First-principles data

At the RPBE//r2SCAN+rVV10 level, the etch step (*O)3SiF + CF4(g) → (*O)2SiF2 + *OCF3 (CF4 breaking the Si-O back bond) on OH-terminated amorphous SiO$_2$ (4.1 OH nm⁻²) (at the Si that starts bonded to F at 1.58, O at 1.60, O at 1.61 and O at 1.63 Å, whose 1.63 Å bond breaks, 1.45 nm² cell) (remark: not checked against measurements; one patch of a glass that a learned potential made; one site of one small amorphous model; the reference surface relaxed to a lower form; the surface is metastable, as it has a lower form) shows a reactant adsorption energy (negative if bound) of 0.25 eV and a reaction energy from separated reactants to product of -0.89 eV. At the PBEsol on r2SCAN geometries level, Zr on Nb's site in amorphous Ni60Nb40 (mean over sites) (remark: not checked against measurements; a learned potential made the glass; only 2 sites gave a value) shows an E$_{sub}$ with μ_Zr and μ_Nb set to the bulk elements of -0.43 eV. At the ωB97M-V/C-PCM//B3LYP-D4 with no outer waters level, the aqueous equilibrium [Cd(C2H4NO2)(H2O)4]⁺ + C2H4NO2⁻ ⇌ [Cd(C2H4NO2)2(H2O)2] + 2 H2O (ligand, in any protonation state: glycinate) (remark: the same calculation in ωB97M-V/SMD missed its lab check) shows a common logarithm of the equilibrium binding constant at 25 °C of 13.5. At the r2SCAN+rVV10//rev-vdW-DF2 level, the reaction Si2H6* → 2 SiH3* on Ni/Si-terminated NiSi(111) precovered with 0.6 iPr-dad per nm² (1.54 nm² cell, iPr-dad: 1,4-diisopropyl-1,4-diazabutadiene) (remark: the same calculation in rev-vdW-DF2 missed its lab check on clean surfaces' barriers; the clean surface's value is doubtful; the clean surface's cell may differ in width) shows a coverage-induced shift of the transition-state energy from its clean-surface value, both relative to the gas phase of -0.07 eV. According to ωB97X-D3(BJ), the reactant complex of the gas-phase protolysis Hf(OH)3I + H2O → Hf(OH)4 + HI (singlet) has a r_Hf–I (bond cleaved in the reaction) of 2.77 Å, a Mayer bond order of the Hf–I bond broken in the reaction of 0.84, a r_H–O (bond cleaved in the reaction) of 0.97 Å, a Mayer bond order of the H–O bond broken in the reaction of 0.95, a Hf–O distance (bond formed in the reaction) of 2.37 Å and a Hf-O Mayer bond order (bond formed by the reaction) of 0.34. According to r2SCAN on r2SCAN+rVV10 geometries, a C atom (bonded to 3 H and C) of intact adsorbed EtSH on clean In$_2$O$_3$(111) (bixbyite, space group Ia-3) (coverage 0.56 per nm²) (remark: at best metastable, as a reacted form is lower) has a ground-state Bader charge of C of 0.00 e, a Bader charge of C with the core hole (hole charge included) of -1.10 e and an extra electrons in the adsorbate's Bader volumes with the core hole relative to the ground state (overestimate of charge transfer) of 0.14. According to DD-PBE0 on HSE06 geometries, the Sr–vacancy complex ($\mathrm{Sr_{La}}$–$\mathrm{V_{O}}$) in A-type lanthanum oxide (charge 0, spin 1/2, on the O site with 6 La at a mean 2.73 Å, about Cs symmetry, nucleus: La with 7 O at 2.35 to 2.73 Å, 5.52 Å from the atom with the most spin) has an atomic spin population (Voronoi partitioning) of 0.001 electrons. According to PBEsol on HSE06 geometries, Tc on Al's site in α-Al2O3 (R-3c) (charge +2, spin 1, about C1 symmetry, nucleus: Al with 6 O at 1.84 to 1.96 Å, 3.32 Å from the atom with the most spin) (remark: the isotropic part lacks core polarization) has a ²⁷Al Fermi contact coupling A$_{iso}$ of 8.76 MHz and a ²⁷Al dipolar hyperfine coupling b (A$_∥$ = a$_{iso}$ + 2b) of 1.17 MHz. According to r2SCAN+rVV10, F_S + V_S (same atomic plane) in a free-standing 2H-WS$_2$ ML has a q at E$_F$ = E$_{VBM}$ + E$_g$/2 of 0.00 e. According to DFT-HSE06, W on Hf's site next to a vacancy of O in monoclinic HfO2 (P21/c) (charge 0, spin 1, on the O site with 4 Hf at a mean 2.20 Å, about C1 symmetry, nucleus: Hf with 6 O at 2.02 to 2.24 Å, 3.36 Å from the atom with the most spin) (remark: hardly checked against measurements for such a metal; the isotropic part lacks core polarization) has a ¹⁷⁷Hf HFC principal value A$_{ii}$ (lowest in magnitude) of -9.98 MHz, a ¹⁷⁷Hf A-tensor eigenvalue of intermediate magnitude of -10.9 MHz and a hafnium-177 hyperfine interaction tensor eigenvalue farthest from zero of -12.2 MHz. According to rev-vdW-DF2 with HSE06 band edges, Ge-site Re in triclinic ordered GeSe$_{0.25}$S$_{0.75}$ (P$\bar{1}$) (an ordered alloy, on the 2i site with 2 S + 1 Se neighbours at a mean 2.48 Å, with the pure elements as reservoirs) (remark: not checked against measurements) has an E$_{form}$ (E$_F$ at midgap) of 2.01 eV and a lowest-formation-energy charge state at midgap of -1 e. According to DFT-PBEsol, polar orthorhombic (Pca21) ZrO$_2$ ((101) film at -3% biaxial strain, uniform polarization reversal through the tetragonal structure) (remark: not checked against measurements) has an activation barrier for ferroelectric switching of 26.7 meV per formula unit and a c-axis spontaneous polarization, half the polarization change on switching of 61.2 μC/cm². According to r2SCAN with half a core hole, an O atom (neighbours Zn at 1.90 Å (which has 4 O), Zn at 1.92 Å (4 O), Zn at 1.93 Å (4 O)) in amorphous Ga-Zn oxide (Ga:Zn = 1:2) (defect-free, quenched sample 7, 1 eV broadening, energy scale calibrated to ZnO's measured peak) (remark: not checked against measurements; a learned potential made the glass) has a peak absorption cross section at the oxygen K edge (1st peak out of 2) of 1.03 Mb and a cross section at the 2nd of 2 maxima in the O K-edge NEXAFS of 0.85 Mb. At the rev-vdW-DF2 level, CH$_3$NH$_2$ adsorbed on θ-CuAl$_2$(101) (Al/Cu-terminated) shows a minimum bond length from adsorbed-species nitrogen to surface aluminum of 2.07 Å, a length of the C–H bond in the adsorbed state of 1.10 Å, a length of the C–N bond in the adsorbed state of 1.49 Å and a d$_{max}$(N-H) within the adsorbate of 1.04 Å. According to rev-vdW-DF2, S(ads) on the Nb (110) facet (1.6 S atoms/nm², most stable site) has a maximum host-atom displacement Δr$_{max}$ of 0.11 Å and a strain energy in the host matrix of 0.12 eV. According to r2SCAN with HSE06 band edges + a hydrogenic model with r2SCAN's band mass, Se-site I in cubic ordered Mg$_{0.125}$Zn$_{0.875}$Se (F$\bar{4}$3m) (an ordered alloy, on the 16e site with 4 Zn neighbours at a mean 2.47 Å, in the growth that favours it most, with chemical potentials relative to the elements of -1.22 eV for I and -1.7 eV for Se) (remark: not converged with the cell's size; not checked against measurements) has an E$_f$(q = 0, E$_F$ = E$_{VBM}$) of 1.50 eV. According to ωB97M-V/SMD//B3LYP-D4, the aqueous cleavage of the Sn-O bond of Sn(OH)F2-OSn(OH)3 (a cluster model of SnO2) by H3PO4 (3 further explicit waters, etchant at 1 mol/L, a path on which the metal first binds the new group) (remark: this method missed its lab check; rough, as its top isn't a saddle; the metal has fewer neighbors than in many solids, so may react far more easily than its film; the metal may hold too few waters; ωB97M-V's barriers on metals are below measured ones; forms with a further bridge, which can be much lower, were left out) has a gas-phase ΔE$_{el}$ part of the activation Gibbs energy at 25 °C of -85.0 kJ mol⁻¹, a contribution of implicit solvation to the free energy of activation at 25 °C of 140.2 kJ mol⁻¹, a contribution of the zero-point energy change to the free energy of activation at 25 °C of -5.5 kJ mol⁻¹, a thermal enthalpy correction to ΔG‡ (excluding ZPE) at 25 °C of -0.6 kJ mol⁻¹ and a contribution of the entropy of activation to ΔG‡ at 25 °C (−TΔS‡) of 1.2 kJ mol⁻¹. According to LAK on r2SCAN geometries, an In atom (bonded to 7 O; 3.75 Å from the defect) at an O vacancy holding one H (charge -1; as H on metal; the missing O was bonded to 3 In and 1 Zn; nearest metals Zn at 1.7 Å, In at 1.9 Å, In at 2.0 Å, In at 2.4 Å and Ga at 3.7 Å) in amorphous In-Ga-Zn oxide (In:Ga:Zn = 2:1:1) (remark: such values missed their lab check, which had only other elements; a learned potential made the glass; it may ionize in a larger cell; metals trap two of the electrons, and in HSE06 such forms are almost never as stable as charge +1) has a ¹¹⁵In quadrupole coupling C_Q (eQV_zz/h) of -120 MHz. According to r2SCAN+rVV10 + transition-state theory with a kT/h prefactor, near-interface trivalent silicon (two Si back bonds, one O back bond), HfSiO$_4$ on Si(001) (0.6 Å into the Si from interface 2, the lower (001) face of Si against HfSiO4, total charge 0, reaction: Si-H + H′2 → Si-H′ + HH′) (remark: one path at one site in one model; the same calculation in HSE06 missed its lab check) has a log10 of the ZPE-corrected forward rate constant in s⁻¹ at 125 °C of -12.3, a log10 of the ZPE-corrected forward rate constant in s⁻¹ at 400 °C of -1.8, a log10(k$_{rev}$/s⁻¹) with zero-point energy correction at 125 °C of -12.8 and a log10(k$_{rev}$/s⁻¹) with zero-point energy correction at 400 °C of -2.1. At the optB86b-vdW on r2SCAN geometries level, vanadium-site Nb in hexagonal vanadium nitride (P$\bar{6}$m2) (remark: not checked against measurements) shows a solution energy of Nb relative to bulk Nb and bulk V of 0.65 eV. At the HSE06 ΔSCF on r2SCAN+rVV10 geometries level, a Cl atom (bonded to Si, and to Ti of the surface; one of 2 alike) of intact adsorbed SiH2Cl2 on clean (101) face of TiO$_2$ in the anatase structure (coverage 0.86 per nm²) (remark: its lab check passed, but had no case like this; at best metastable, as a reacted form is lower) shows an E$_B$(Cl 2p3/2) (adsorbate-free surface E$_{vac}$ = 0, calibrated to one experimental line) of 206.05 eV. At the r2SCAN+rVV10 level, amorphous Si$_2$N$_2$O with 1.7 NH$_2$, 3.4 OH and 3.4 NH per nm², after adsorbing 3.4 HCl per nm² (1.18 nm² cell) (remark: a rebuilt layer, which a real surface needn't reach; one patch of a glass that a learned potential made; the starting surface has a lower form) shows an average Bader charge, before surface modification, on surface Si atoms that receive 2 added Cl of 3.25 e, a mean net atomic charge (Bader) after modification, surface Si with 2 added Cl neighbours of 3.17 e, a mean length of the intact back bonds to N, O before the modification (surface Si bonded to 2 Cl of the added atoms) of 1.700 Å and a mean length of the intact back bonds to N, O after the modification (surface Si bonded to 2 Cl of the added atoms) of 1.671 Å. According to r2SCAN+rVV10, one Nb atom on free-standing monolayer 1H-WSe2 with O in place of one Se of the upper face (where it lands from above) has an atoms-in-molecules (AIM) charge on Nb of 1.10 e, a Hirshfeld magnetic moment of Nb of 1.93 μB, a spin moment of the whole cell (N↑ − N↓) of 3 μB, a shortest Nb-O distance of 2.08 Å, a shortest Nb-Se distance of 2.43 Å and a shortest Nb-W distance of 2.71 Å. According to r2SCAN with semicore states, a Zn atom (bonded to 4 O at 1.95 to 1.99 Å) in amorphous In-Zn oxide (In:Zn = 1:5) (defect-free, quenched sample 3) (remark: such values missed their lab check; a learned potential made the glass) has a zinc-67 quadrupolar coupling C_Q of 20.4 MHz.